Calculated properties

| Compound | Space group | System | Method | Remark | Result |
|---|---|---|---|---|---|
| carbon on the nitrogen site near the interface of SiO2 on polar-face GaN | - | 3.9 Å deep in GaN, interface 1, Ga-face (0001) GaN/SiO2 | HSE06 | one site in one model; this method missed its lab check | +1/0 trap level above the GaN valence band edge 0.14 eV; 0/-1 trap level above the GaN valence band edge 0.87 eV |
| amorphous InGaZnO4 generated with a cooling rate of 3 K/ps | - | Zn atom (bonded to 4 O; 2.49 Å from the defect) at an O vacancy holding two H (charge +2; as one H on metal and a hydroxyl; the missing O was bonded to 2 In and 2 Zn; nearest metals In at 2.1 Å, In at 2.1 Å, Zn at 2.2 Å, Zn at 2.5 Å and Ga at 3.4 Å) | r²SCAN | such values missed their lab check; a learned potential made the glass | zinc-67 quadrupolar coupling C_Q 48.6 MHz; EFG tensor asymmetry 0.53 |
| chlorinated monoclinic HfO2(-111), with 2.3 terminal Cl and 6.9 bridging Cl per nm² | - | etch step *HfCl2 + *O + HF(g) + HF(g) → *HfCl2-F + *O-H + HF(g), where F is shared with Hf (HF splitting its H-F bond over HfCl2 and O, with a second HF as the proton's relay), at a site where one Hf atom starts bonded to O at 1.98, O at 2.03, O at 2.06, O at 2.17, O at 2.31, Cl at 2.42, Cl at 2.73 Å, 1.31 nm² cell | transition-state theory on r2SCAN+rVV10 | not checked against measurements; a higher saddle may lie on the way; includes the strain of a crowded layer | log10 of the rate coefficient in s⁻¹ for crossing the activation barrier from the adsorbed state, 25 °C -8.9; log10 of the rate coefficient in s⁻¹ for crossing the activation barrier from the adsorbed state, 250 °C -0.7; log10 of the rate coefficient in s⁻¹ for crossing the activation barrier from the adsorbed state, 600 °C 3.6 |
| AlN | - | nearest-neighbor Ti_{Al}–Zn_{Al} pair, charge -1, spin 1/2, about Cs symmetry, nucleus: Al with 4 N at 1.86 to 1.89 Å, 3.01 Å from the atom with the most spin, mean of 2 alike | PBEsol on HSE06 geometries | - | quadrupole coupling constant C_Q(²⁷Al) -3.33 MHz; atomic spin population (Voronoi partitioning) 0.007 electrons |
| intermediate of the gas-phase ligand exchange MgCp2 + AlCl3 → MgCpCl + AlCpCl2 | - | singlet spin state, old bonds retained alongside the new | ωB97M-V//ωB97X-D3(BJ) | not checked against measurements | ΔH_298 with respect to the isolated reactants -118.8 kJ mol⁻¹ |
| β-Ga2O3 | C2/m | Ir on Ga's site, in its lowest form at each charge | HSE06 | not checked against measurements | change in defect formation energy at -1.5% volumetric strain under hydrostatic deformation, charge state 0 61 meV; change in defect formation energy at +1.5% volumetric strain under hydrostatic deformation, charge state 0 -59 meV; change in defect formation energy at -2% biaxial strain in the (001) plane for charge state 0 139 meV; change in defect formation energy at +2% biaxial strain in the (001) plane for charge state 0 -148 meV; change in defect formation energy at -1% strain under uniaxial stress along [100], charge state 0 13 meV; change in defect formation energy at +1% strain under uniaxial stress along [100], charge state 0 -12 meV |
| β-Si3N4(0001) with 6.0 NH2 and 6.0 NH per nm² | - | reaction N-H* + Sb(NMe2)3 → N-Sb(NMe2)2* + HNMe2 (first ligand exchange), 1.50 nm² cell | r2SCAN+rVV10 | this method missed its lab check on barriers | ΔE‡ (from the adsorbed state) 0.85 eV; energy of the transition state above the separated reactants 0.20 eV; E_a,rev (from adsorbed products) 0.35 eV |
| amorphous oxide with a metal composition of In:Ga:Zn = 2:1:3 | - | Zn atom (bonded to 4 O; 3.77 Å from the defect) at an O vacancy with one H 3.7 Å away (charge +1; as H on metal; the missing O was bonded to 3 In and 2 Zn; the metals nearest to the vacant site are Zn at 2.2 Å, In at 2.2 Å, In at 2.3 Å, In at 2.5 Å and Zn at 2.5 Å) | LAK on r2SCAN geometries | such values missed their lab check; a learned potential made the glass | zinc-67 quadrupolar coupling C_Q -18.0 MHz |
| wurtzite-phase CdS (P6_3mc) with an In concentration of 5.5×10²⁰ cm⁻³ (2.78% of the Cd sites) | - | without spin-orbit coupling, r2SCAN+rVV10 cell size and shape kept as before doping, periodically spaced neutral dopants | LAK on r2SCAN geometries | not checked against measurements | ratio of free-electron concentration to dopant concentration 1 |
| GaP | - | Pd_{Ga} center, charge 0, spin 3/2, about Td symmetry, nucleus: Ga with 4 P at 2.36 Å, 5.45 Å from the atom with the most spin, mean of 6 alike | HSE06 | the ground state is unsure; the isotropic part lacks core polarization | gallium-69 hyperfine parameter along the principal axis of weakest coupling 0.28 MHz; intermediate-magnitude principal value of the ⁶⁹Ga hyperfine tensor 0.31 MHz; largest-magnitude principal value of the ⁶⁹Ga hyperfine tensor 0.60 MHz |
| amorphous In-Ga mixed oxide with a molar In-to-Ga ratio of 1:5 | - | O atom (bonded to 3 Ga; 3.22 Å from the defect) at an O vacancy holding one H (charge +1; as H on metal; the missing O was bonded to 3 Ga; nearest metals Ga at 1.9 Å, Ga at 2.1 Å, Ga at 2.4 Å, Ga at 3.4 Å and Ga at 3.6 Å) | r²SCAN | not checked against measurements; a learned potential made the glass; includes a lasting rearrangement of the glass; without the cell's charged background, about 0.2 eV higher per unit of positive charge; with the core hole its sign may differ | initial-state O 1s core-level binding energy shift relative to the O average in the defect-free film 0.20 eV; initial-state O 1s core-level shift (CLS) from the same atom's binding energy in the pristine structure 0.12 eV |
| one Br atom on freestanding h-BN monolayer with a 6-atom vacancy cluster (one hexagon) | - | at its landing site | HSE06-D3(BJ) on r2SCAN+rVV10 geometries | - | total spin moment M_s 1 μ_B; calculated Γ-point band gap (66-atom sheet supercell) 2.08 eV |
| amorphous In-Ga-Zn oxide (In:Ga:Zn = 5:1:6) | - | O atom (bonded to 4 Zn; 3.23 Å from the defect) at an O vacancy (charge +2; the missing O was bonded to 2 In and 2 Zn; nearest metals Zn at 2.1 Å, In at 2.2 Å, In at 2.6 Å, Zn at 2.8 Å and Zn at 3.1 Å) | LAK on r2SCAN geometries | such values missed their lab check; a learned potential made the glass; the sign means little, as η is near 1 | ¹⁷O quadrupolar coupling constant C_Q -3.06 MHz |
| reaction 5 AlH3(N(CH3)3)(g) + ZrBr4(g) → ZrAl3(s) + 2 AlHBr2(g) + 5 N(CH3)3(g) + 13/2 H2(g) | - | - | rev-vdW-DF2 | this method missed its lab check, putting depositions too far uphill | reaction energy from total electronic energies 0.37 eV; reaction free energy at 200 °C with each gas at 1 bar -4.36 eV; reaction free energy at 300 °C with each gas at 1 bar -5.27 eV; reaction free energy at 400 °C with each gas at 1 bar -6.18 eV |
| elementary step MoF6* → MoF5* + F* on the Si termination of Mo3Si(110) at 14.8 nm⁻² H precoverage | - | 1.35 nm² of surface per periodic cell | r2SCAN+rVV10//rev-vdW-DF2 | the same calculation in rev-vdW-DF2 missed its lab check on clean surfaces' barriers; any barrier to entering the layer is left out | transition-state energy relative to the gas-phase reactant -2.22 eV |
| amorphous Ga-Zn mixed oxide with a molar Ga-to-Zn ratio of 2:1 | - | O atom (bonded to 2 Ga and 1 Zn; 3.44 Å from the defect) at interstitial H (charge -1; as H on metal; nearest metals Ga at 1.5 Å, Zn at 2.2 Å, Ga at 2.7 Å, Ga at 3.2 Å and Zn at 3.7 Å) | HSE06 on r2SCAN geometries | such values missed their lab check; a learned potential made the glass; usually not the lowest form at this charge | ¹⁷O quadrupolar coupling constant C_Q 5.57 MHz |
| non-crystalline Ta2O5 carrying 4.7 OH per nm² of surface | - | N atom (in C6H19N3OTa; bonded to 2 C and Ta; one of 3 alike) of the adsorbed product of the step O-Ta(NMe2)4* + H2O → O-Ta(NMe2)3(OH)* + HNMe2 (earlier: Ta(NMe2)5 binds at O-H and loses NMe2 as HNMe2), surface concentration Γ = 0.79 nm⁻² | r2SCAN ΔSCF on r2SCAN+rVV10 geometries | its lab check passed, but had no case like this; one small patch, and a learned potential made the glass; the surface is metastable, as it has a lower form; the product may have lower forms | N 1s binding energy (referenced to the vacuum level of the adsorbate-free surface, calibrated to one measured line) 402.87 eV |
| amorphous oxide with a metal composition of In:Ga:Zn = 2:1:2 | - | O atom (bonded to 1 In and 2 Zn at 1.89 to 2.05 Å), melt-quench model no. 5, without defects | LAK on r2SCAN geometries | such values missed their lab check; a learned potential made the glass | ¹⁷O quadrupolar coupling constant C_Q 5.56 MHz |
| an O vacancy with 2 N in place of 2 O beside it near the interface of amorphous ZrO2 on amorphous Al2O3 | - | 0.1 Å into the amorphous Al2O3 from interface 1 | HISS | one site in one model; involves a charge at which two N have bonded as N2 or its anion; a nearby site is lower; a lower state of another sort isn't counted; includes a wider rearrangement of the stack; the same calculation in HSE06 missed its lab check | (+5/+3) charge transition level above the a-ZrO2 VBM 2.65 eV; (+4/+3) charge transition level above the a-ZrO2 VBM 2.58 eV; (+3/+2) charge transition level above the a-ZrO2 VBM 2.91 eV |
| acid hydrolysis of the Si-O bond of Si(C6H5)(OH)2-OSiH3 by H3O⁺ in water (cluster model of a low-k film or silane monolayer) | - | microsolvated by 3 extra waters, 1 mol/L etchant, associative route | ωB97M-V/SMD//B3LYP-D4 | this method missed its lab check; the change with temperature is unreliable; probably too high, as the hydronium must stay beside the bond | ΔG‡ at 80 °C (maximum rise in G from the reactants or any prior minimum) 91.0 kJ mol⁻¹; log₁₀(k_TST/s⁻¹) per bond (80 °C, [etchant] = 1 M) -0.6; ΔG‡ at 160 °C (maximum rise in G from the reactants or any prior minimum) 107.1 kJ mol⁻¹; log₁₀(k_TST/s⁻¹) per bond (160 °C, [etchant] = 1 M) 0.0 |
| Ir(CH2CHCH)(ads) → Ir(ads) + CH2CHCH(ads) on IrSi(011) (b < a < c), Si termination, Si precoverage 15.3 nm⁻² | - | 1.57 nm² of surface per periodic cell | harmonic transition-state theory on r2SCAN+rVV10//rev-vdW-DF2 | the same calculation in rev-vdW-DF2 missed its lab check on clean surfaces' barriers; the surface itself rearranges; an adsorbed state may be short-lived; the layer is metastable; the barrier may be too low, as DFT didn't follow the whole path; may be too fast, as any rise to the separated fragments isn't counted | base-10 logarithm of the per-site reverse rate constant in s⁻¹ at 300 °C and unit coverages 2.7 |
| the aqueous cleavage of the Si-O bond of Si(OSiH3)(OH)2-OSiH3 (a cluster model of SiO2) by HF2⁻ | - | 2 further explicit waters, etchant at 1 mol/L, associative path | DLPNO-CCSD(T)/CBS//B3LYP-D4 plus ωB97M-V/SMD solvation | this method missed its lab check; in ωB97M-V/SMD it lies below a neighboring minimum, so is no barrier from that side | ΔG of TS2 vs. separated reactants (H transfer, 25 °C) 35.0 kJ mol⁻¹ |
| diamond (C) | - | nearest-neighbor B_{C}–H_{i} pair, total magnetic moment 1 μB for q = -1 and 0 μB for q = -2 | HSE06 | the pair isn't bound at some charges; such values missed their lab check | spectral width of the emission at T = 0 K (h⁺ capture, initial q = -2) 0.29 eV |
| 2H-WSe2 | P6_3/mmc, no. 194 | nearest-neighbor N_{Se}–Ta_{W} pair, 2H polytype, at the measured lattice, charge 0, Cs symmetry, local vibrational mode: the 2nd highest of 4 | r²SCAN | - | KE(defect N)/KE(mode) 0.94; squared amplitude of the normalized mass-weighted eigenvector on a Ta atom 2.01 Å from the defect N 0.03; angle between the c axis and the displacement of the defect N atom 23 ° |